Simulation summary

| crystal | space group | case | functional | remark | d$_{min}$(N–Y), q = -3 [angstrom] |
|---|---|---|---|---|---|
| rhombohedral yttrium oxyfluoride | No. 166 | nitrogen in an interstitial position | hybrid DFT (HSE06) | the guest may have taken a host atom's site | 2.17 |